PBEsol predicts that Co6 Fe1 Pt1 (space group P4/mmm) (-0.75% (110) biaxial strain) has a volume of 11 Å^3/atom.